formula, symmetry, system, functional, remark, result, observed
double perovskite Sr2AlTaO6, Fm-3m, +1% uniaxial strain along [110], HSE06+BSE, -, exciton binding energy (lowest direct state) 0.718 eV; optical reflectivity at a wavelength of 589 nm 13.85 %; optical constant n at 589 nm 2.186, -
mercury(I) chloride (HgCl), I4/mmm, -, G0W0+BSE, -, exciton binding energy (lowest direct state) 0.733 eV; lowest dipole-allowed exciton energy 4.547 eV; RI at 589 nm (incl. excitons) 2.227, "refractive index = 1.97 (tetragonal, at 589 nm, lower of two listed values)"
lithium yttrium titanium oxide (LiYTi2O6), R3, uniaxial strain ∥ [11-20]: +1%, HSE06+BSE, -, exciton binding energy (lowest direct state) 0.646 eV; lowest dipole-allowed exciton energy 4.261 eV; RI at 589 nm (incl. excitons) 2.405, -
LuOBr, Pmmn, on the lattice of ScOBr, HSE06+BSE, doubtful, exciton binding energy (lowest direct state) 0.721 eV; RI at 589 nm (incl. excitons) 2.074, -
2H delafossite cuprous aluminate, -, -, HSE06+BSE, -, exciton binding energy (lowest direct state) 0.607 eV; lowest dipole-allowed exciton energy 3.584 eV; onset energy of strong light absorption (abs. coeff. 10/μm) 3.358 eV; optical reflectivity at a wavelength of 589 nm 17.81 %; optical constant n at 589 nm 2.460, -
H8N2ClF, F-43m, -, HSE06+BSE, -, exciton binding energy (lowest direct state) 1.032 eV; lowest dipole-allowed exciton energy 6.061 eV; RI at 589 nm (incl. excitons) 1.667, -
CFC-12 (CCl2F2), Fdd2, at 4 GPa, HSE06+BSE, -, exciton binding energy (lowest direct state) 2.851 eV; RI at 589 nm (incl. excitons) 1.710, -
CH5NO2, Pc, at 1 GPa, HSE06+BSE, -, exciton binding energy (lowest direct state) 3.568 eV; RI at 589 nm (incl. excitons) 1.616, -